Computed values

* Hf2Ti2Al3 (Cmmm), Sc_Hf, 1/8 substitution: r²SCAN density of states within about 0.4 eV of the Fermi level 0.599 states/eV per atom
* HfTi5In6 (Immm), neutral In vacancy (next to 2 Hf, 4 In and 6 Ti), 36-atom cell: GGA-PBEsol density of states within about 0.4 eV of the Fermi level 0.907 states/eV per atom
* Co2ZnSi (Fm-3m), (110) facet, 7.9 Å slab: r²SCAN mean distance to the nearest neighbour 2.364 Å, distance between the film's outermost nuclei 6.646 Å, shortest distance between two atoms 2.321 Å
* CrIr (P4/mmm), (101) facet, 8.6 Å slab: HSE theoretical band gap 0.00 eV
* Zr6MnZn5 (Immm): HSE density of states within about 0.4 eV of the Fermi level 0.407 states/eV per atom
* Sc2PdCu2, slab model of the (110) surface, ~12 Å thick, indexed on the ordered crystal's axes, outermost Cu replaced by Au: vdW-DF3-opt1 theoretical band gap 0.00 eV
* IrPdCo2Si2 (P4mm): HSE density of states within about 0.4 eV of the Fermi level 0.256 states/eV per atom, spin polarisation near the Fermi level -37.54 %, largest spin moment on one atom 1.689 μB
* VCr (Cmmm): r²SCAN+rVV10 density of states within about 0.2 eV of the Fermi level 0.901 states/eV per atom, mean Fermi velocity 4.615 10⁵ m/s